[r2SCAN meta-GGA] InP, substitutional C on the P site paired with antisite P on the In sublattice, charge -1, C3v symmetry, local vibrational mode: the 6th highest of 6, mostly of atoms other than the defect's C and P, 2-fold degenerate, in a phonon gap: fractional contribution of a nearby indium atom to the kinetic energy of the mode (3rd highest of 7 such contributions) = 0.06, squared amplitude of the normalised mass-weighted eigenvector on a nearby In atom (4th largest value among 7 such atoms) = 0.04, squared amplitude of the normalised mass-weighted eigenvector on a nearby In atom (5th largest value among 7 such atoms) = 0.04, squared amplitude of the normalised mass-weighted eigenvector on a nearby In atom (6th largest value among 7 such atoms) = 0.04, squared amplitude of the normalised mass-weighted eigenvector on a nearby In atom (7th largest value among 7 such atoms) = 0.04
[r2SCAN meta-GGA] a-InGaZnO (In:Ga:Zn = 1:1:2), Zn atom (with a share of the trapped electrons; neighbours O at 1.91, 1.95 and 2.02 Å; nearest metal In at 2.60 Å; 2.06 Å from the defect) at an O vacancy with one H 3.1 Å away (charge -1; as H on metal; the missing O was bonded to 2 Ga and 1 Zn; the metals nearest to the vacant site are In at 1.8 Å, Zn at 2.1 Å, Ga at 2.7 Å, In at 3.0 Å and Ga at 3.1 Å) (remark: a learned potential made the glass; it may ionize in a larger cell; metals trap two of the electrons, and in HSE06 such forms are almost never as stable as charge +1): Δns in the atomic sphere relative to the same atom without the defect = 0.05
[HSE06 hybrid DFT] monoclinic ZrO2 (P21/c), Hf on Zr's site next to Nb on Zr's site, charge -1, spin 1, about C1 symmetry, nucleus: Nb with 7 O at 2.11 to 2.28 Å, part of the defect and with the most spin (remark: transition-metal guests' couplings missed their lab check; much of the isotropic part may be the PAW potential's error; the PAW potential put a test molecule's isotropic part far off; the orbital term is left out, and may be large): isotropic part of the ⁹³Nb hyperfine tensor = -252 MHz
[r2SCAN meta-GGA] InGaZnO4 in the amorphous state, O atom (bonded to 1 In and 2 Ga; to 1 In, 2 Ga and 1 Zn without the defect; 2.75 Å from the defect) at an O vacancy holding one H (charge -1; as H on metal; the missing O was bonded to 1 In, 1 Ga and 1 Zn; nearest metals Zn at 1.7 Å, In at 1.9 Å, Ga at 2.3 Å, Ga at 2.6 Å and Ga at 3.1 Å) (remark: such values missed their lab check; a learned potential made the glass; it may ionize in a larger cell; metals trap two of the electrons, and in HSE06 such forms are almost never as stable as charge +1): nuclear quadrupole coupling constant C_Q of ¹⁷O = 4.73 MHz, EFG asymmetry parameter η = 0.55
[LDA + Kubo-Greenwood on PBEsol geometries] ZrN (Fm-3m), randomly placed B atoms on N sites, 2.9 per 100 lattice sites, or 6% of the N sites, atoms at rest, averaged over directions: ρ0 = 5.4 μΩ cm, residual resistivity per unit defect concentration = 1.9 μΩ cm per % of sites
[rev-vdW-DF2] the reaction Al(CH3CH(CH2)CH3)3* → Al(CH3CH(CH2)CH3)2* + CH3CH(CH2)CH3* on Al/Sc-terminated Al3Sc(111) precovered with 2.0 Me-amd per nm², 2.03 nm² cell, Me-amd: N,N'-dimethylacetamidinate (remark: the layer rearranges into a higher form than its reference, and a lower one may exist): length of the breaking Al-C bond in the transition state = 2.56 Å, TS imaginary mode frequency with a frozen slab (absolute value) = 46 1/cm, net Bader charge of the adsorbate at the transition state = -1.05 e, ΔZPE‡ (forward) = -0.02 eV
[HSE06 hybrid DFT] ZnTe, substitutional Ge on the Zn site, minimum-energy configuration at every charge state (remark: not checked against measurements): principal value of the isotropic elastic dipole tensor, P, for q = 0 (positive = expansive) = 5.1 eV
[r2SCAN+rVV10//rev-vdW-DF2] breakdown of SiH3SiH2SiH2 already adsorbed on Co/Si-terminated CoSi2(110) into SiH3SiH2* and SiH2* (remark: not checked against measurements; a bond is so stretched that an adsorbate may be little more than its pieces): reaction energy for separately adsorbed reactants and products = -0.57 eV
[r2SCAN meta-GGA] amorphous indium zinc oxide with an atomic In:Zn ratio of 1:1, O atom (neighbours Zn at 1.88 Å (which has 4 O), In at 2.01 Å (4 O), In at 2.15 Å (6 O); 2.73 Å from the defect) at an O vacancy holding two H (charge 0; as two H on metals; the missing O was bonded to 3 In and 1 Zn; nearest metals Zn at 1.9 Å, In at 2.1 Å, In at 2.2 Å, In at 2.8 Å and In at 3.0 Å) (remark: not checked against measurements; a learned potential made the glass; with the core hole its sign may differ): initial-state contribution to the O 1s binding energy shift from the average over O atoms in the defect-free film = -0.17 eV, initial-state chemical shift of the O 1s XPS binding energy from the same atom's defect-free value = -0.38 eV
[RPBE on r2SCAN geometries] MoP (P-6m2), interstitial Li (remark: not checked against measurements): solution energy of Li relative to bulk Li = 1.88 eV
[rev-vdW-DF2] Ti(N(CH3)2)3Cp adsorbed on Si-terminated C54-TiSi2(111) precovered with 4.4 I per nm², slab cell with a surface area of 1.82 nm² (remark: this method missed its lab check on clean surfaces; it binds differently on the clean surface): adsorption energy relative to that on the clean surface (positive = destabilized) = 0.66 eV
[r2SCAN meta-GGA] Ru (No. 194), ordered alloy with Ga on 1 of 16 Ru sites, charge-neutral Ru15Ga cell with P-6m2 symmetry (remark: good to about 1 Å³): volume change per Ga atom relative to the pure host = 1.0 Å3